Formula & System & Method & Remark & Mean position of the second-lowest majority-spin-channel Ta-d state in the conduction band with respect to the valence-band top [eV] & E − EV at the bottom of the second-lowest majority-spin Ta d conduction-band level [eV] & top of the second-lowest majority-spin Ta d level in the conduction band above the valence band edge [eV] & Occupancy of the second-lowest spin-majority Ta d band inside the conduction band [%] & Second-lowest majority-spin Ta d conduction-band level weight on Ta [%] \\
\hline
InGaZnO4 (R3m) with Ta on 11.1% of the Zn sites (1.4×10²¹ cm⁻³) & crystal with Ga and Zn in separate layers, periodic array of neutral dopants, at the undoped r2SCAN lattice, site symmetry m, no spin-orbit coupling & HSE06 on r2SCAN geometries & not checked against measurements; another form is close in energy, and other methods may prefer it & 5.79 & 5.55 & 5.92 & 0.0 & 54 \\